Calculations on TlIn₂PaSe₄ in P2/m, No. 10 with r2SCAN+rVV10 yield a calculated VBM–CBM gap of 0.00 eV.
With hybrid DFT (HSE06), we obtain for CuMn₄S₈ in F4̄3m, No. 216 a calculated VBM–CBM gap of 0.00 eV.
Calculations on Sr3Ge2As4 in C2/c with hybrid DFT (HSE06) yield a calculated VBM–CBM gap of 1.21 eV.
With hybrid DFT (HSE06), we obtain for Gd₂Ge₂O₇ in P1, No. 1 a calculated VBM–CBM gap of 5.21 eV.
With hybrid DFT (HSE06), we obtain for Sr₄LaY₃Te₈ in R3̄m, No. 166 a calculated VBM–CBM gap of 0.00 eV.
With r2SCAN+rVV10, we obtain for BiSF in P3m1, No. 156 a calculated VBM–CBM gap of 1.77 eV.
Calculations on NaYSe₂ in R3̄m, No. 166 with hybrid DFT (HSE06) yield a calculated VBM–CBM gap of 2.68 eV.
With hybrid DFT (HSE06), we obtain for K₃Al₄(PO₄)₂F₉ in P2₁/m, No. 11 a calculated VBM–CBM gap of 7.55 eV.
With hybrid DFT (HSE06), we obtain for C₂₆H₂₈CoN₂O₁₀ in P1̄, No. 2 a calculated VBM–CBM gap of 3.99 eV.
With hybrid DFT (HSE06), we obtain for KCrH₄ in P1̄, No. 2 a calculated VBM–CBM gap of 4.24 eV.
With hybrid DFT (HSE06), we obtain for NaCaRhH₆ in F4̄3m, No. 216 a calculated VBM–CBM gap of 4.20 eV.
With DFT (r2SCAN), we obtain for Ca₆Pd₃Pt in P2₁/m, No. 11 a calculated VBM–CBM gap of 0.00 eV.